OH-terminated α-Al2O3(0001) with 15.3 bridging OH nm⁻², band of the bend of OH bonded to two Al (the 3rd highest in wavenumber of 4 such; one mode per cell) at the reacting site after the step O-SiMe3* + AlMe3 → O-AlMe2* + SiMe4 (earlier: SiMe3(NMe2) binds at O-H and loses NMe2 as HNMe2), 1.4 nm² per periodic cell
functional: r2SCAN+rVV10
remark: such values missed their lab check in r2SCAN+rVV10; the product may have lower forms; less sure, as it couples to atoms that were held
harmonic vibrational frequency: 813 cm-1
vibrational wavenumber in the harmonic approximation with hydrogen exchanged for deuterium: 640 cm-1

reaction Si2Cl6* → SiCl2SiCl3* + Cl* on Si-terminated tetragonal MoSi2(112) precovered with 1.8 C6H6 per nm², slab cell with a surface area of 1.65 nm²
functional: harmonic transition-state theory on optB88-vdW//rev-vdW-DF2
remark: the same calculation in rev-vdW-DF2 missed its lab check on clean surfaces' barriers; may be too fast, as any rise to the separated fragments isn't counted
log10 of the forward rate constant in s⁻¹ at 200 °C: 5.4
log10 of the forward rate constant in s⁻¹ at 300 °C: 6.6
log10 of the forward rate constant in s⁻¹ at 400 °C: 7.5
log10 of the unblocked reaction probability per gas-surface encounter at 300 °C (no blocking by the layer): -2.2

a-InGaZnO (In:Ga:Zn = 2:1:2), In atom (bonded to 5 O; to 6 O without the defect; 2.66 Å from the defect) at an O vacancy (charge 0; the missing O was bonded to 2 In, 1 Ga and 1 Zn; nearest metals Zn at 1.5 Å, Ga at 1.6 Å, In at 2.7 Å, In at 2.7 Å and Zn at 3.2 Å)
functional: LAK on r2SCAN geometries
remark: such values missed their lab check, which had only other elements; a learned potential made the glass
C_Q(¹¹⁵In): -328 MHz

borosilicate glass with an atomic ratio B:Si = 4:15 (modeled as Si30B8O72), one NH3 molecule, at one cell's bottleneck, in a ring of 7 Si and 7 O atoms, centred 1.85 Å from the nearest atom of the undisturbed glass, closest contact H to O 2.01 Å
functional: transition-state theory on r2SCAN+rVV10
remark: not checked against measurements; the glass is a bond-switching model; a lower path may be missing; uncertain by an order of magnitude or more; a real film may be far more permeable
common logarithm of that cell's permeation coefficient in mol/(m s Pa) for a dilute gas at 200 °C: -22.6
common logarithm of that cell's permeation coefficient in mol/(m s Pa) for a dilute gas at 400 °C: -20.5
common logarithm of that cell's permeation coefficient in mol/(m s Pa) for a dilute gas at 900 °C: -18.2

an O vacancy in amorphous In-Ga-Zn oxide (In:Ga:Zn = 2:1:1), 171-atom sample no. 2
functional: r²SCAN
remark: a learned potential made the glass; not checked against measurements; corrected for the glass's own relaxation
percolation threshold energy for long-range hopping above the most stable site, charge state +2: 1.25 eV

Ta2N (space group P-31m), dissolved Ge, rich limits from the elemental reference phases or the onset of spontaneous vacancy formation, neglecting secondary compound phases
functional: RPBE on r2SCAN geometries
remark: the same calculation in r2SCAN missed its lab check
equilibrium E_a for Ta-vacancy-assisted diffusion from the ground-state site, Ta-rich: 4.85 eV
Q (V_Ta mechanism, equilibrium, N-rich, from the most stable site): 3.68 eV

gas-phase proton-transfer reaction Ga(CH3)3 + HBr → Ga(CH3)2Br + CH4
functional: ωB97X-D3(BJ)
Ga-Br bond length in the first product (bond formed by the reaction): 2.31 Å
Mayer bond order (MBO) of the newly formed Ga–Br bond in the first product: 1.02
Hirshfeld charge of Ga in the first product: 0.50 e
length of the newly formed H–C bond in the second product: 1.10 Å
Mayer bond order (MBO) of the newly formed H–C bond in the second product: 1.00

reaction Mo((CH3)3CN)2(N(CH3)2)2* → Mo(CH3C(CH2)(CH3)N)((CH3)3CN)(N(CH3)2)2* + H* on Mo(321) precovered with 3.0 N(CH3)2 per nm², slab cell with a surface area of 1.67 nm²
functional: harmonic transition-state theory on rev-vdW-DF2
remark: this method missed its lab check on clean surfaces' barriers; the program warned about an electronic state; an adsorbed state may be short-lived; may be too fast, as any rise to the separated fragments isn't counted
log10 of the forward rate constant in s⁻¹ at 200 °C: 1.8
log10 of the forward rate constant in s⁻¹ at 300 °C: 2.5
log10 of the forward rate constant in s⁻¹ at 400 °C: 3.0

rutile (TiO2), substitutional Co impurity at the Ti site (Co_{Ti}), total spin moment of 1 μB in the 0 charge state and 2 μB in the -1 charge state, with a metastable structure in the -1 charge state
functional: DD-r2SCAN
remark: the same atoms are lower as another defect; a lower electronic state was found; depends on the cell's size; such values missed their lab check
Franck–Condon shift d_FC in charge state 0, from the geometry of charge state -1: 0.97 eV
Huang–Rhys factor on the q = 0 potential energy surface, starting from the q = -1 structure: 28
effective phonon energy ħΩ in charge state 0, along the 0/-1 configuration coordinate: 28 meV
Franck–Condon shift d_FC in charge state -1, from the geometry of charge state 0: 1.09 eV
Huang–Rhys factor on the q = -1 potential energy surface, starting from the q = 0 structure: 30
effective phonon energy ħΩ in charge state -1, along the 0/-1 configuration coordinate: 31 meV

H2O* → OH* + H* on Ru(10-15) with 1.2 2,3-dimethylbutadiene molecules per nm² preadsorbed, 1.69 nm² cell, dmbd: 2,3-dimethylbutadiene
functional: optB88-vdW//rev-vdW-DF2
remark: the same calculation in rev-vdW-DF2 missed its lab check on clean surfaces' barriers; the clean surface's cell may differ in width
ΔE_a,app (covered − clean), with gas-phase reference states: 0.00 eV

Ta4N5 (space group I4/m), O diffusing interstitially, along [001], where transport is fastest, 1 bar O2 atmosphere, treated as an ideal dilute solution without compound formation
functional: r2SCAN+rVV10 + harmonic transition-state theory on rescaled r2SCAN geometries and vibrations
remark: not checked against measurements
log₁₀ of the permeability Φ (atoms m⁻¹ s⁻¹) at 100 °C: -17.9
log₁₀ of the permeability Φ (atoms m⁻¹ s⁻¹) at 400 °C: -2.1
log₁₀ of the permeability Φ (atoms m⁻¹ s⁻¹) at 800 °C: 5.3

a-InGaZnO (In:Ga:Zn = 5:1:3), Zn atom (bonded to 4 O; 2.18 Å from the defect) at an O vacancy (charge +2; the missing O was bonded to 3 In and 1 Zn; nearest metals Zn at 2.2 Å, In at 2.4 Å, In at 2.5 Å, In at 2.6 Å and In at 3.0 Å)
functional: r²SCAN
remark: such values missed their lab check; a learned potential made the glass
⁶⁷Zn C_Q: 44.4 MHz
EFG asymmetry parameter η: 0.07

isolated Ni adatom on Pt(111)
functional: r2SCAN+rVV10
remark: this method missed its lab check on barriers
minimum activation energy for surface diffusion by hopping: 0.247 eV

AlAs, interstitial P atom (P_{i})
functional: r2SCAN with HSE06 band edges
remark: a lower state may be missing; the guest may have taken a host atom's site; a charge may not be stable; a further charge may be stable
highest stable charge state: 3 e

α-cristobalite SiO2(101) with 4.9 single Si-OH groups per nm², reaction O-SbCl2* + Sb(SiMe3)3 → O-SbCl(Sb(SiMe3)2)* + SiMe3Cl (ligand swap with a co-reactant; following O-H* + SbCl3 → O-SbCl2* + HCl; the grafted Sb is bonded to one O of the surface), in-plane supercell area 1.63 nm²
functional: r2SCAN+rVV10
remark: not checked against measurements
pre-reaction adsorption energy, negative when bound: -1.08 eV
reaction energy from separated reactants to separated products: -1.01 eV
reaction energy ΔE, separated reactants → adsorbed products (before desorption): -1.68 eV
E_des of the gaseous product: 0.67 eV

MoP (space group P-6m2), Cr diffusing by the vacancy mechanism, occupying the Mo lattice site, associated with a missing Mo atom
functional: optB86b-vdW on r2SCAN geometries
magnetic moment of the chromium atom in the minimum-energy configuration: 0 Bohr magnetons